{"formula": "SnSb2Te4", "sg": "R-3m", "case": "Ti substituting for Sn, 1 in 4", "xc": "rVV10", "remark": "doubtful: the moment doesn't fit the electron count, so bands are partly filled on this k-mesh", "net spin moment of the cell [μB]": 1.687, "largest spin moment on one atom [μB]": 1.197}
{"formula": "NiK2Br5", "sg": "P4/mmm", "case": "Cl(Br) (5-fold site), 1 in 20", "xc": "DFT (PBEsol)", "remark": "doubtful", "net spin moment of the cell [μB]": 0.020}
{"formula": "karrooite (MgTi2O5)", "sg": "Cmcm", "case": "P substituting for O (next to 1 Mg and 3 Ti), 1 in 30", "xc": "HLE16", "net spin moment of the cell [μB]": 0.999, "largest spin moment on one atom [μB]": 0.484}
{"formula": "Y2MnSnO6", "sg": "R3", "case": "Pb substituting for Y (site 2 of 2), 1 in 8", "xc": "DFT (LDA)", "net spin moment of the cell [μB]": 19, "largest spin moment on one atom [μB]": 4.623}
{"formula": "LiNbO3-type MgTiO3", "sg": "R3c", "case": "Cd substituting for Ti, 1 in 8", "xc": "DFT (r2SCAN)", "net spin moment of the cell [μB]": 2, "largest spin moment on one atom [μB]": 0.315, "median energy of the optical transitions [eV]": 1.545}
{"formula": "Y2Mg3Si3N8", "sg": "Pm", "case": "neutral Va(Si) (site 2 of 2), 32-atom cell", "xc": "DFT (r2SCAN)", "net spin moment of the cell [μB]": 4, "largest spin moment on one atom [μB]": 0.664}
{"formula": "Sn2Zn3MgO8", "sg": "Imm2", "case": "neutral Va(Zn) (6-fold site), 28-atom cell", "xc": "DFT (PBEsol)", "remark": "doubtful: the moment doesn't fit the electron count, so bands are partly filled on this k-mesh", "net spin moment of the cell [μB]": 1.5, "largest spin moment on one atom [μB]": 0.292}
{"formula": "Al3P2As", "sg": "Pm", "case": "neutral Va(As) (site 1 of 2), 48-atom cell", "xc": "DFT (PBEsol)", "net spin moment of the cell [μB]": 0.999, "largest spin moment on one atom [μB]": 0.064}
{"formula": "MgSrS2O8", "sg": "R-3", "case": "N(O) (3-fold site), 1 in 24", "xc": "BEEF-vdW", "net spin moment of the cell [μB]": 1, "largest spin moment on one atom [μB]": 0.546}
{"formula": "scheelite-type strontium molybdate(VI)", "sg": "I41/a", "case": "Zn(Mo), 1 in 8", "xc": "DFT (r2SCAN)", "net spin moment of the cell [μB]": 4, "largest spin moment on one atom [μB]": 0.814}
{"formula": "CrSr2BaF8", "sg": "P-1", "case": "neutral Ba(Sr), 36-atom cell", "xc": "DFT (PBEsol)", "net spin moment of the cell [μB]": 12, "largest spin moment on one atom [μB]": 3.175}
{"formula": "MnSr3N3", "sg": "Cmcm", "case": "neutral Va(Sr) (site 2 of 2), 28-atom cell", "xc": "DFT (PBEsol)", "net spin moment of the cell [μB]": 0.016, "largest spin moment on one atom [μB]": 1.035}